First-principles data

Calculations on Al3Li (Pm-3m) (Al excess of 0.2 at.%) with r²SCAN + dilute-defect thermodynamics (remark: this method missed its lab check on diffusion in compounds; a lower path may exist) yield an Ea,eff(V_Li, 300 °C), formation plus migration of 1.88 eV.